* Ca$_{3}$Ag$_{4}$Sn$_{4}$ (space group Immm): r²SCAN volume 24.2 Å^3/atom
* FeSn$_{4}$ (space group P4/mmm): r²SCAN density of electronic states at ε$_{F}$ 0.35 per eV per atom